First-principles data

When Sn2Au (space group Fm-3m) is calculated with DFT-PBEsol, the average DOS within approximately ±0.2 eV of the Fermi level is 0.542 states/eV per atom.